Q: What does HSE06+D3 give for HgB2C8N8 (P-3m1, #164) (external pressure of 0.5 GPa)?
A: The calculated minimum direct band gap is 6.443 eV.

Q: What does r2SCAN+D3(BJ) give for the titanium platinum telluride TiPtTe4 (P2/m, #10) (external pressure of 0.5 GPa)?
A: The average volume per atom is 26.5 A^3/atom.

Task: estimate the WC result for intermetallic Ba2PdLi3Ga4 (P-4m2, #115) (remark: doubtful: it includes the strain energy of another functional's geometry).
Answer: E_f -0.33 eV per atom

Q: What does PBEsol+DMFT give for the lithium gallium manganese selenide Li2GaMnSe4 (P2/m, #10)?
A: The largest long-lived d-shell local moment in the paramagnetic state is 3.996 μ_B and the maximum equal-time d-shell moment is 4.111 μ_B.

Q: What does PBEsol give for Y4HfRh5 (P4/mmm)?
A: The average volume per atom is 18.8 A^3/atom.

Q: What does r2SCAN+D3(BJ) give for C7H10O5 (P2_1, #4) (remark: without LO-TO splitting)?
A: The top zone-centre optical mode is 3334 1/cm.

Task: estimate the PBEsol+U result for an atomically thin sheet of AmOBr (strained +2.25% along both in-plane axes).
Answer: net magnetization 2.00 μB per atom

Q: What does r2SCAN give for intermetallic TaCd12 (Im-3, #204)?
A: The calculated Eg is 0.00 eV.